{"formula": "CrAsS", "sg": "Pmn21, no. 31", "xc": "DFT-r2SCAN", "maximum local magnetic moment [μB]": 2.80, "magnetic polarization J [T]": 0.65, "magnetic energy difference ΔE = E_other − EFM (lowest-energy other order) [meV per magnetic atom]": 9.6}